[r2SCAN] ZnAlIrO4 (Imma): formation energy = -1.9 eV per atom
[r2SCAN+U] LiMo2O3(OH) (Cm): formation energy = -1.8 eV per atom